{"compound": "rhombohedral ordered GaSe0.5S0.5", "space_group": "R3m, no. 160", "system": "atomically thin sheet, 3-layer slab", "method": "r2SCAN+D3(BJ)", "cleavage energy [J m-2]": 0.3}
{"compound": "trigonal Pd2CuAl3", "space_group": "P-3m1, no. 164", "system": "(11-20) face, 4.3 Å thick", "method": "r2SCAN meta-GGA", "theoretical energy gap [eV]": 0.0}
{"compound": "NiAlP", "system": "(110)-cut slab, roughly 12 angstroms thick, using the ordered phase's crystallographic axes, outermost aluminum atoms replaced by gallium", "method": "GGA-PBEsol", "DOS within ~0.2 eV of EF [states/eV per atom]": 0.302}
{"compound": "triclinic Cd2HgZnTe4", "space_group": "P1, no. 1", "method": "r2SCAN meta-GGA", "theoretical energy gap [eV]": 0.7}
{"compound": "B4C", "space_group": "Cm", "system": "Ga substituting for C (site 1 of 3), 1 in 12", "method": "GAM", "theoretical maximum gap around the Fermi energy [eV]": 2.637, "theoretical E_gap (HOMO-LUMO) [eV]": 0.000, "measured": "undoped B4C (rhombohedral, R-3m): band gap 2.1 eV (298 K, listed as direct)"}
{"compound": "Ag2CuSbTe4", "space_group": "I-42m", "system": "(100) surface, 15.5 Å film", "method": "r2SCAN meta-GGA", "surface energy [J m-2]": 0.4}
{"compound": "trigonal BaIrRhO6", "space_group": "P312, no. 149", "system": "neutral oxygen self-interstitial (O(i)), 27-atom cell, μi = μi(pure element)", "method": "GGA-PBEsol", "ΔEf [eV]": 0.7}
{"compound": "trigonal RbNaHgF6", "space_group": "P312, no. 149", "system": "(11-20) face, 8.8 Å thick", "method": "vdW-DF3-opt1", "electron affinity χ [eV]": 7.7}
{"compound": "CrB-type VB", "system": "(100) face, 9.0 Å thick", "method": "DFT-LDA", "DOS within ~0.2 eV of EF [states/eV per atom]": 0.677}
{"compound": "PdNiAuIn2", "space_group": "P3m1", "system": "neutral Ni-on-Pd antisite (next to 4 Au, 4 In and 3 Pd), 30-atom cell", "method": "HSE06 hybrid DFT", "DOS within ~0.4 eV of EF [states/eV per atom]": 0.365}
{"compound": "monoclinic SrLaO4", "space_group": "Cm, no. 8", "system": "(010) face, 10.1 Å thick", "method": "HISS", "DOS within ~0.2 eV of EF [states/eV per atom]": 0.451}
{"compound": "Nb2IrRh", "space_group": "P4/mmm", "method": "HSE06 hybrid DFT", "elastic tensor component C33 [GPa]": 456.9, "elastic tensor component C44 [GPa]": 122.4, "ν (Hill average)": 0.335}
{"compound": "tetragonal WPt5Zn4", "space_group": "P4/mmm, no. 123", "system": "(101) face, 11.0 Å thick", "method": "GGA-PBEsol", "surface energy [J m-2]": 2.2}
{"compound": "monoclinic Si6CSn3Ge2", "space_group": "C2, no. 5", "method": "r2SCAN meta-GGA", "volume per atom [Å^3/atom]": 22}
{"compound": "tetragonal HfTiCu", "space_group": "I4mm, no. 107", "method": "AM05", "DOS within ~0.2 eV of EF [states/eV per atom]": 0.599, "average electron speed at the Fermi level [10⁵ m/s]": 3.331}
{"compound": "cubic Ta2CrRu", "space_group": "Fm-3m, no. 225", "system": "substitutional copper impurity at the ruthenium site (Cu(Ru)), sublattice concentration 1/8", "method": "r2SCAN meta-GGA", "unit-cell edge length a [Å]": 6.230, "mean distance between the dopant and its 8 nearest neighbours [Å]": 2.680, "volume change per atom [%]": -0.306}